Crystal & Symmetry & Case & Theory & Remark & Result \\
\hline
ZrSi2 & Cmcm & interstitial C, another low site, C next to 3 Si and 2 Zr, 1.83 Å from the nearest ideal Si site & r2SCAN meta-GGA & not checked against measurements & ZPE-uncorrected site energy measured from the r2SCAN-preferred carbon site (coordination of 3 Si and 2 Zr) 0.13 eV \\
dried a-SiO$_2$ slab with a free OH coverage of 1.4 nm⁻² and strained Si exposed at the surface & - & C atom (bonded to 3 H and O; C-O 1.44 Å; one of 2 alike) of intact adsorbed SiPh(OMe)3, 0.69 nm⁻² coverage & r²SCAN ΔSCF on r²SCAN+rVV10 geometries & its lab check passed, but had no case like this; one small patch, and a learned potential made the glass; the surface is metastable, as it has a lower form; at best metastable, as a reacted form is lower & BE(C 1s) relative to E$_{vac}$ of the surface prior to adsorption (single-line experimental calibration) 292.31 eV \\
TaF adsorbed on Al-terminated Al3Ta(110) precovered with 8.6 F per nm² & - & 1.4 nm² cell & rev-vdW-DF2 & this method missed its lab check on clean surfaces; the surface itself rearranges; the layer rearranges into a higher form than its reference, and a lower one may exist & ΔE$_f$ (vs. Ta(s), HF(g), H$_2$(g)) 0.36 eV; change in adsorption energy relative to the clean surface (positive = weaker binding) 0.49 eV \\
clean 2×2-reconstructed AlN(0001) with aluminum adatoms & - & reaction SiH2Cl2(g) → SiH2Cl* + Cl* (dissociative adsorption; SiH2Cl goes to the Al rest atom and Cl to the Al adatom) at an adatom and the nearest rest atom (bare Al and bare Al), 1.00 nm² surface cell & rev-vdW-DF2//r²SCAN+rVV10 & not checked against measurements & ΔE$_r$ (separated reactants → product) at the best site found -2.50 eV \\
pristine amorphous Al$_2$O$_3$ surface & - & one impact of a neutral 35 eV Ar atom, incidence angle 0° from the normal, aiming point displaced 0.1 Å from the centre of the widest gap between the outermost atoms, closest approach of the incident line 0.60 Å to O 1.6 Å down and 1.78 Å to Al 1.7 Å down from the top, substrate temperature 0 K, depths taken below the uppermost host atom, with negative values above it & r²SCAN molecular dynamics & one trajectory, not a mean; a learned potential made the glass & ΔE$_{pot}$ at 279.1 fs 11.92 eV \\
As-site-doped InAs (F-43m) with 5.6×10²⁰ N atoms per cm³ (3.12% of that sublattice) & - & non-SOC calculation, ordered array of charge-neutral dopants, undoped r2SCAN+rVV10 cell parameters & HSE06 on r²SCAN geometries & not checked against measurements & zone-folding-corrected conduction-band group velocity relative to the undoped band's, at the Fermi level that one electron per dopant would give 0.95; spectral weight of the unfolded conduction band at the hypothetical E$_F$ for n = N$_{dopant}$ 76 %; N contribution to the conduction band at the energy reached by filling it with one electron per dopant 2.0 %; host CB weight on the substitution site before doping (at E$_F$ for one electron per dopant) 1.2 % \\
β-Si$_3$N$_4$ (10$\bar{1}$0) surface without adsorbates & - & Zn atom (bonded to 2 C, and to 2 N of the surface) of intact adsorbed ZnEt2, 0.76 nm⁻² coverage & r²SCAN on r²SCAN+rVV10 geometries & at best metastable, as a reacted form is lower & ground-state QTAIM charge of Zn 0.97 e; Bader charge of Zn with the core hole (hole charge included) 1.52 e; ΔN$_{Bader}$ of the adsorbate (core-hole state minus ground state, overestimates charge transfer) 0.26 \\
HCOOH adsorbed on CO-precovered Mo(321) with 9.0 CO per nm² & - & 1.11 nm² surface supercell & rev-vdW-DF2 & the surface itself rearranges; the layer has a lower arrangement that the search missed; the search may have missed a lower arrangement of the layer & shortest O–Mo bond length between adsorbate and surface 2.14 Å; longest intra-adsorbate O-C bond length 1.28 Å; r(C–H) within the adsorbate 1.10 Å; r(O–H) within the adsorbate 1.05 Å \\